With DFT (r2SCAN), we obtain for AgIn2La (Cmcm, No. 63) a nearest neighbours (Ag–In) of 2.71 Å and a nearest neighbours (La–Ag) of 3.41 Å. With r²SCAN+rVV10, we obtain for LiBiSnCl6 (P-31c) a nearest neighbours (Li–Cl) of 2.57 Å, a nearest neighbours (Bi–Cl) of 2.71 Å and a nearest neighbours (Sn–Cl) of 2.84 Å. With DFT (r2SCAN), we obtain for Ce3LaO4Se3 (Amm2, No. 38) a nearest neighbours (La–O) of 2.34 Å, a nearest neighbours (Ce–O) of 2.35 Å and a nearest neighbours (Se–Se) of 2.51 Å. With DFT (r2SCAN), we obtain for Li2ZnSn2 (I41/amd) a nearest neighbours (Li–Zn) of 2.72 Å and a nearest neighbours (Zn–Sn) of 2.72 Å. Calculations on NiPtRhZn (I-4m2, No. 119) with DFT (r2SCAN) yield a nearest neighbours (Ni–Pt) of 2.61 Å, a nearest neighbours (Ni–Rh) of 2.61 Å and a nearest neighbours (Rh–Zn) of 2.61 Å. Calculations on FeTaTe2 (Cm) with r²SCAN+rVV10 yield a nearest neighbours (Fe–Ta) of 2.52 Å and a nearest neighbours (Fe–Te) of 2.52 Å. With DFT (r2SCAN), we obtain for BiZr (P2_13, No. 198) a nearest neighbours (Zr–Bi) of 3.01 Å. With DFT (r2SCAN), we obtain for Nb2PdPt3 (Pmm2) a nearest neighbours (Pd–Pt) of 2.78 Å and a nearest neighbours (Nb–Pt) of 2.79 Å. With DFT (r2SCAN), we obtain for CsIO6Pt (P312, No. 149) a nearest neighbours (I–O) of 1.91 Å, a nearest neighbours (Pt–O) of 2.01 Å and a nearest neighbours (Cs–O) of 3.04 Å. With r²SCAN+rVV10, we obtain for CuAu-ordered GaSb0.5As0.5 (P-4m2, No. 115) a nearest neighbours (Ga–As) of 2.49 Å and a nearest neighbours (Ga–Sb) of 2.61 Å. Calculations on CrF2MgO8P2V (P1, No. 1) with r²SCAN+U yield a nearest neighbours (P–O) of 1.51 Å, a nearest neighbours (V–O) of 1.87 Å, a nearest neighbours (Cr–F) of 1.88 Å and a nearest neighbours (Mg–F) of 1.94 Å. Calculations on Ba4Cu2HgO10Tl2 (I4/mmm, No. 139) with r²SCAN+U yield a nearest neighbours (Cu–O) of 1.94 Å, a nearest neighbours (Hg–O) of 1.97 Å, a nearest neighbours (Tl–O) of 1.98 Å and a nearest neighbours (Ba–O) of 2.70 Å. With DFT (r2SCAN), we obtain for AgLiP2 (Cc, No. 9) a nearest neighbours (P–P) of 2.17 Å, a nearest neighbours (Ag–P) of 2.45 Å and a nearest neighbours (Li–P) of 2.63 Å. With DFT (r2SCAN), we obtain for CaAg8Ga4 (I4/mmm) a nearest neighbours (Ga–Ga) of 2.65 Å, a nearest neighbours (Ag–Ga) of 2.70 Å, a nearest neighbours (Ag–Ag) of 2.83 Å and a nearest neighbours (Ca–Ag) of 3.26 Å. With DFT (r2SCAN), we obtain for CaNi2Pt3 (P6/mmm, No. 191) a nearest neighbours (Ni–Pt) of 2.53 Å and a nearest neighbours (Ca–Ni) of 3.07 Å. Calculations on Mg4ScZn5 (P4/mmm, No. 123) with DFT (r2SCAN) yield a nearest neighbours (Mg–Zn) of 2.82 Å and a nearest neighbours (Sc–Zn) of 2.88 Å. Calculations on Ca3Ga3Ni2 (Cmcm, No. 63) with DFT (r2SCAN) yield a nearest neighbours (Ni–Ga) of 2.39 Å, a nearest neighbours (Ca–Ga) of 2.98 Å and a nearest neighbours (Ca–Ni) of 3.07 Å. Calculations on Br12PdY7 (R-3, No. 148) with r²SCAN+rVV10 yield a nearest neighbours (Y–Pd) of 2.68 Å and a nearest neighbours (Y–Br) of 2.86 Å. With r²SCAN+U+rVV10, we obtain for C3H7CoNO7 (P2_12_12_1, No. 19) a nearest neighbours (H–O) of 1.00 Å, a nearest neighbours (N–H) of 1.04 Å, a nearest neighbours (H–C) of 1.10 Å, a nearest neighbours (C–O) of 1.25 Å and a nearest neighbours (Co–O) of 2.06 Å. With DFT (r2SCAN), we obtain for La3Zn22 (I41/amd) a nearest neighbours (Zn–Zn) of 2.55 Å and a nearest neighbours (La–Zn) of 3.12 Å. With DFT (r2SCAN), we obtain for ordered Mg0.2Zn0.8Cu3 (P4/mmm, No. 123) a nearest neighbours (Cu–Cu) of 2.56 Å, a nearest neighbours (Cu–Zn) of 2.56 Å and a nearest neighbours (Mg–Cu) of 2.58 Å. Calculations on ClH2NdS2 (P2_1/m, No. 11) with DFT (r2SCAN) yield a nearest neighbours (H–S) of 1.34 Å and a nearest neighbours (Nd–Cl) of 2.95 Å. With DFT (r2SCAN), we obtain for neptunium trihydride (P6_3/mmc, No. 194) a nearest neighbours (H–H) of 2.11 Å and a nearest neighbours (Np–H) of 2.17 Å. Calculations on Li4Mn3NbS8 (R-3m) with DFT (r2SCAN) yield a nearest neighbours (Mn–S) of 2.46 Å, a nearest neighbours (Nb–S) of 2.48 Å and a nearest neighbours (Li–S) of 2.58 Å.